Computed values

| crystal | symmetry | system | functional | remark | result |
|---|---|---|---|---|---|
| InB5N6 | Cm | - | rev-vdW-DF2 | doubtful: it includes the strain energy of another functional's geometry | E_form -0.77 eV per atom |
| GaHg₂AgO₄ | P2/m | - | MACE-MPA-0 (machine-learned potential) | - | E_form -0.78 eV per atom |
| Sn₃N₄ (tritin tetranitride) | P31c | - | PET-OMat-S (machine-learned potential) | - | elastic stiffness coefficient c44 45.65 GPa |
| ScBiSTe₂ | - | free-standing 2D crystal, biaxial in-plane strain ε = +1% | DFT-PBEsol | doubtful | electron affinity 5.05 eV |